| formula | space group | case | theory | remark | result |
|---|---|---|---|---|---|
| tetragonal HfAl3 | I4/mmm, #139 | substitutional chlorine impurity at the aluminum site, Al 2b site, D0_22 structure | r2SCAN | not checked against measurements | formation energy relative to the most stable Cl site in the extreme Al-rich limit, where a native defect has zero formation energy 0.47 eV; formation energy relative to the most stable Cl site in the extreme Hf-rich limit, where a native defect has zero formation energy 0.00 eV; formation energy relative to the most stable Cl site, at the midpoint of the chemical potential range 0.00 eV |
| CoSi (cobalt monosilicide) | P2₁3 | Cl_{Si} defect | PBEsol | not checked against measurements | formation energy relative to the most stable Cl site in the extreme Co-rich limit, where a native defect has zero formation energy 0.00 eV; formation energy relative to the most stable Cl site in the extreme Si-rich limit, where a native defect has zero formation energy 0.15 eV; formation energy relative to the most stable Cl site, at the midpoint of the chemical potential range 0.00 eV |
| RhSi (rhodium silicide) | P2₁3 | Cl_{Si} defect | RPBE | not checked against measurements | formation energy relative to the most stable Cl site in the extreme Rh-rich limit, where a native defect has zero formation energy 0.00 eV; formation energy relative to the most stable Cl site in the extreme Si-rich limit, where a native defect has zero formation energy 0.83 eV; formation energy relative to the most stable Cl site, at the midpoint of the chemical potential range 0.00 eV |
| Al₈Mo₃ | C2/m | off-center Cl on Mo's site, Mo on Wyckoff site 4i, monoclinic β = 101° | RPBE | not checked against measurements; may not be converged with the cell's size | formation energy relative to the most stable Cl site in the extreme Al-rich limit, where a native defect has zero formation energy 0.00 eV; formation energy relative to the most stable Cl site in the extreme Mo-rich limit, where a native defect has zero formation energy 0.90 eV; formation energy relative to the most stable Cl site, at the midpoint of the chemical potential range 0.00 eV |
| RuSi (ruthenium monosilicide) | Pm3̄m | Clᵢ defect | PBEsol | not checked against measurements; may not be converged with the cell's size | formation energy relative to the most stable Cl site in the extreme Ru-rich limit, where a native defect has zero formation energy 5.21 eV; formation energy relative to the most stable Cl site in the extreme Si-rich limit, where a native defect has zero formation energy 4.82 eV; formation energy relative to the most stable Cl site, at the midpoint of the chemical potential range 4.43 eV |
| orthorhombic Rh2Si | Pnma, #62 | substitutional chlorine impurity at the rhodium site, Rh 4c site with nearest-neighbor Si at 2.47 Å | RPBE | not checked against measurements | formation energy relative to the most stable Cl site in the extreme Rh-rich limit, where a native defect has zero formation energy 1.97 eV; formation energy relative to the most stable Cl site in the extreme Si-rich limit, where a native defect has zero formation energy 0.00 eV; formation energy relative to the most stable Cl site, at the midpoint of the chemical potential range 0.02 eV |
| OsAl | Pm-3m | Cl on Os's site | r2SCAN | not checked against measurements | formation energy relative to the most stable Cl site in the extreme Os-rich limit, where a native defect has zero formation energy 0.00 eV; formation energy relative to the most stable Cl site in the extreme Al-rich limit, where a native defect has zero formation energy 0.00 eV; formation energy relative to the most stable Cl site, at the midpoint of the chemical potential range 0.00 eV |
| Al₃Ta (tantalum trialuminide) | I4/mmm | off-center Cl on Al's site, Al sublattice 4d, Strukturbericht D0_22 | RPBE | not checked against measurements | formation energy relative to the most stable Cl site in the extreme Al-rich limit, where a native defect has zero formation energy 2.78 eV; formation energy relative to the most stable Cl site in the extreme Ta-rich limit, where a native defect has zero formation energy 0.29 eV; formation energy relative to the most stable Cl site, at the midpoint of the chemical potential range 1.43 eV |
| Ni₂Si (dinickel silicide) | Pnma | Clᵢ defect | PBEsol | not checked against measurements | formation energy relative to the most stable Cl site in the extreme Ni-rich limit, where a native defect has zero formation energy 3.67 eV; formation energy relative to the most stable Cl site in the extreme Si-rich limit, where a native defect has zero formation energy 2.21 eV; formation energy relative to the most stable Cl site, at the midpoint of the chemical potential range 2.58 eV |